Sr2PH [P3m1, no. 156] by PET-OMat-S (machine-learned potential) → softest optical mode frequency at q = 0 (negative if unstable) 95.09 1/cm